According to r2SCAN+rVV10, trigonal Sc3Cd3CN (space group No. 156) has a lowest optical phonon frequency at Γ of 47 cm⁻¹ and a frequency of the highest optical mode at q = 0 neglecting LO–TO splitting of 604 cm⁻¹.
At the r2SCAN+rVV10 level, rhombohedral yttrium triiodide (space group No. 148) shows a lowest optical phonon frequency at Γ of 38 cm⁻¹, a top of the phonon spectrum at Γ with the LO–TO correction applied of 208 cm⁻¹ and a smallest eigenvalue of the total (electronic + ionic) static dielectric tensor of 4.55.
According to r2SCAN+D4, orthorhombic YSI (space group No. 59) has a lowest optical phonon frequency at Γ of 40 cm⁻¹ and a top of the phonon spectrum at Γ with the LO–TO correction applied of 354 cm⁻¹.
According to r2SCAN+rVV10, trigonal BaMg2P2 (space group No. 164) has a lowest optical phonon frequency at Γ of 108 cm⁻¹ and a top of the phonon spectrum at Γ with the LO–TO correction applied of 372 cm⁻¹.